PBE0 predicts that Zn on Al's site next to interstitial H in wurtzite AlN [P63mc] has an Eb for (Zn_{Al}-H_{i})^1+ from Zn_{Al}^0 + H_{i}^1+ (positive means attraction) of 0.47 eV, an Eb for (Zn_{Al}-H_{i})^0 from Zn_{Al}^1- + H_{i}^1+ (positive means attraction) of 1.29 eV and an Eb for (Zn_{Al}-H_{i})^2- from Zn_{Al}^1- + H_{i}^1- (positive means attraction) of -0.40 eV.